{"formula": "Na2O12P4Pb", "sg": "Cmme, orthorhombic", "xc": "r2SCAN meta-GGA", "formation energy [eV/atom]": -2.27}
{"formula": "ScPtGa", "sg": "Pnma", "xc": "r2SCAN meta-GGA", "magnetic moment [μB/atom]": 0.00}